Simulation summary

β-Ga2O3 (C2/m, #12), substitutional rhodium impurity at the gallium site (RhGa), charge +1, spin 1/2, on the Ga site with 6 O at a mean 2.00 Å, about Cs symmetry, nucleus: Ga with 4 O at 1.82 to 1.90 Å, 3.34 Å from the atom with the most spin | PBEsol on HSE06 geometries (remark: the isotropic part lacks core polarization) | isotropic hyperfine parameter a(⁶⁹Ga): 22.1 MHz | b(⁶⁹Ga) (axial hf term, A∥ = a + 2b): 2.84 MHz
GaN, substitutional arsenic impurity at the nitrogen site next to a substitutional fluorine impurity at the nitrogen site (AsN–FN), charge +1, spin 1/2, about C1 symmetry, nucleus: Ga with 4 N at 1.94 to 1.96 Å, 3.15 Å from the atom with the most spin | PBEsol on HSE06 geometries (remark: this charge is never the stable one; the isotropic part lacks core polarization) | isotropic hyperfine parameter a(⁶⁹Ga): 53.3 MHz | b(⁶⁹Ga) (axial hf term, A∥ = a + 2b): 3.13 MHz
zinc-blende GaP (F-43m), Zn on Ga's site next to a vacancy of P, charge +1, spin 1/2, about C3v symmetry, nucleus: Ga with 4 P at 2.36 to 2.39 Å, 3.7 Å from the atom with the most spin, mean of 3 alike | r²SCAN on HSE06 geometries (remark: this charge is never the stable one; the isotropic part lacks core polarization; in a test radical the isotropic part was over 25% off the all-electron value) | isotropic hyperfine parameter a(⁶⁹Ga): 22.1 MHz | b(⁶⁹Ga) (axial hf term, A∥ = a + 2b): 2.19 MHz
zinc-blende GaAs (F-43m), Te on As's site next to a vacancy of Ga, charge 0, spin 1, about C3v symmetry, nucleus: Ga with 4 As at 2.45 to 2.48 Å, 2.46 Å from the atom with the most spin, mean of 6 alike | DD-PBE0 on HSE06 geometries (remark: the ground state is unsure; probably depends on the cell's size; the isotropic part lacks core polarization) | isotropic hyperfine parameter a(⁶⁹Ga): -7.14 MHz | b(⁶⁹Ga) (axial hf term, A∥ = a + 2b): 3.67 MHz